TaC (No. 194) | DFT-PBE | density of states within about 0.2 eV of the Fermi level 0.445 states/eV per atom
Cd2HgSe3 (No. 156) | DFT-PBE | volume 30.0 Å³/atom